Calculated properties

compound; space group; method; formation enthalpy [eV atom⁻¹]
Na3LiP2O7; C2221; r²SCAN; -2.46